[r²SCAN] Ni2AuZn3 (space group P4/mmm), 197Au Mössbauer spectrum: quadrupole splitting (Au) = 1.57 mm/s, field gradient Vzz (Au) = 14.8 ×10²¹ V/m², field gradient's asymmetry (Au) = 0.00